Calculated properties

Calculations on ZrTiCSb (P$\bar{3}$m1, #164) with r2SCAN yield an interband ε2 (0.5 eV) of 43, an interband ε2 (0.75 eV) of 39, an interband ε2 (1 eV) of 33, an interband ε2 (1.25 eV) of 31, an interband ε2 (1.5 eV) of 28 and an interband ε2 (2 eV) of 17.
Calculations on CsFeS$_{2}$ (Immm, #71) with r²SCAN+rVV10 yield an energy above hull of 0.0 meV/atom, a cohesive energy of 4.06 eV/atom and a density of 3.71 g/cm³. In experiments on it, the density is 3.64 g/cm³ (X-ray density, X-ray diffraction).
With HSE06, we obtain for MgHgPtO4 (Imma) a calculated least direct gap of 2.48 eV, a calculated band gap with spin-orbit coupling of 2.45 eV and a calculated least direct gap with spin-orbit coupling of 2.47 eV.
Calculations on Y$_{2}$ZnIn$_{2}$ (C2/m, #12) with r2SCAN yield a states at the Fermi level per eV per atom of its element (Y 4d) of 0.76, a states at the Fermi level per eV per atom of its element (Zn 3d) of 0.011, a states at the Fermi level per eV per atom of its element (In 5s) of 0.017 and a states at the Fermi level per eV per atom of its element (In 5p) of 0.23.
Calculations on La$_{2}$IrPt (Amm2, #38) with r2SCAN yield an interband ε2 (0.5 eV) of 19, an interband ε2 (0.75 eV) of 12, an interband ε2 (1 eV) of 11, an interband ε2 (1.25 eV) of 16, an interband ε2 (1.5 eV) of 24 and an interband ε2 (2 eV) of 25.
With r2SCAN, we obtain for TaW$_{2}$MnB$_{4}$ (Pmm2, #25) an electrons per atom (filled shells, B 2p) of 2.6 and a band centre from the Fermi level (filled shells, B 2p) of -5.55 eV.
With r2SCAN, we obtain for GdTiGe (I4/mmm, #139) a mean Bader charge (Gd) of 1.30 e, a mean Bader charge (Ti) of 0.77 e and a mean Bader charge (Ge) of -2.07 e.
Calculations on Ba4ZnSn (C2/c) with r2SCAN yield a log moment slope with log volume of -0.44 and a hydrostatic bulk modulus of 13.8 GPa.
With r2SCAN, we obtain for AgMnTeO$_{6}$ (P$\bar{3}$1c, #163) a states at the Fermi level per eV per atom of its element (Ag 4d) of 1.17, a states at the Fermi level per eV per atom of its element (Mn 3d) of 0.20, a states at the Fermi level per eV per atom of its element (Te 5s) of 0.005, a states at the Fermi level per eV per atom of its element (Te 5p) of 0.028 and a states at the Fermi level per eV per atom of its element (O 2p) of 0.19.
Calculations on C$_{12}$H$_{16}$FNO$_{4}$ (P$\bar{1}$, #2) with r²SCAN+rVV10 yield a gap slope with pressure of -43.3 meV/GPa, a calculated gap slope with log volume of 0.55 eV, a calculated least direct gap slope with log volume of 0.55 eV and a hydrostatic bulk modulus of 12.8 GPa.
Calculations on C$_{34}$H$_{20}$N$_{2}$O$_{8}$ (P$\bar{1}$, #2) with r²SCAN+rVV10 yield an energy above hull of 193 meV/atom, a cohesive energy of 5.58 eV/atom and a density of 1.55 g/cm³.
With r2SCAN, we obtain for In2TeO6 (P321) a bulk over shear modulus of 2.43, a longitudinal sound speed of 6.16 km/s, a transverse sound speed of 3.18 km/s, a mean sound speed of 3.56 km/s, a Debye temperature of 458 K and a minimum lattice thermal conductivity of 1.3 W/(m K).
With r2SCAN, we obtain for MnCoP$_{2}$ (P2$_{1}$/m, #11) a calculated band gap of 0.00 eV.
With r2SCAN, we obtain for Ba3Pt8Ag (R3m) a states at Fermi level with spin-orbit coupling of 0.59 per eV per atom.
Calculations on La$_{7}$Rh$_{3}$ (P6$_{3}$mc, #186) with r2SCAN yield a states at the Fermi level of 1.04 per eV per atom.
Calculations on Tl$_{2}$SiSe$_{2}$S (C2/m, #12) with r²SCAN+rVV10 (remark: elastically unstable) yield a density of 6.24 g/cm³.
With r2SCAN, we obtain for Dy$_{7}$Ir$_{2}$Te$_{2}$ (Imm2, #44) a states at the Fermi level of 0.59 per eV per atom.
Calculations on YCo3H2 (R-3m) with r2SCAN yield a states at the Fermi level per eV per atom of its element (Y 4d) of 0.23, a states at the Fermi level per eV per atom of its element (Co 3d) of 0.35 and a states at the Fermi level per eV per atom of its element (H 1s) of 0.012.
With r²SCAN + spin-orbit coupling, we obtain for C$_{4}$H$_{11}$NO$_{6}$P$_{2}$ (P$\bar{1}$, #2) a valence spin splitting of 0.00 meV, a valence spin splitting coefficient α of 0.00 eV Å, a conduction spin splitting of 0.00 meV and a conduction spin splitting coefficient α of 0.00 eV Å.
With r²SCAN+rVV10, we obtain for C$_{14}$H$_{12}$BrNO (P$\bar{1}$, #2) a quadrupole coupling size (N) of 5.09 MHz, a highest NQR line (N) of 4.09 MHz, a field gradient Vzz (Br) of 72.8 ×10²¹ V/m², a field gradient's asymmetry (Br) of 0.04, a quadrupole coupling size (Br) of 544 MHz and a highest NQR line (Br) of 272 MHz.
Calculations on calcium thiosilicate (P2$_{1}$, #4) with r2SCAN yield an elastic constant (C46) of -0.7 GPa.
Calculations on ScMgNi4 (F-43m) with r2SCAN yield a reflectance (450 nm) of 46 %, a reflectance (550 nm) of 59 %, a reflectance (633 nm) of 67 % and a reflectance (650 nm) of 69 %.
Calculations on Y$_{2}$PtAu$_{3}$Ga$_{4}$ (P$\bar{4}$m2, #115) with r2SCAN yield a states at the Fermi level of 0.46 per eV per atom.
With r²SCAN+U+rVV10, we obtain for Cs$_{2}$MoCl$_{4}$F$_{2}$ (C2/m, #12) a nearest neighbours (Mo–F) of 1.93 Å, a nearest neighbours (Mo–Cl) of 2.39 Å and a nearest neighbours (Cs–F) of 3.14 Å.